Computed values

crystal	symmetry	case	theory	result	expt.
La$_{3}$BiO(1 0 0) surface	Pm$\bar{3}$m	-	r2SCAN+rVV10	surface energy 0.84 J/m^2	-
zinc-blende CdTe	F-43m	-	r²SCAN	volumetric mass density 5.65 g/cm^3; ΔE vs. competing phases -333 meV atom⁻¹; cohesive energy of the solid 2.24 eV atom⁻¹	density = 5.85 g/cm³ (cubic), cohesive energy = 2.08 eV per atom (β, 298 K)
CeNiB4	I4/mmm	-	r2SCAN+rVV10, from the elastic constants	v$_{L}$ (polycrystal) 7.95 km s⁻¹; polycrystalline transverse sound velocity 4.92 km s⁻¹; θ$_{D}$ from the elastic constants C$_{ij}$ 743 K	-
PdAg2S	Cmcm	(110) surface	r²SCAN	work function 4.17 eV	-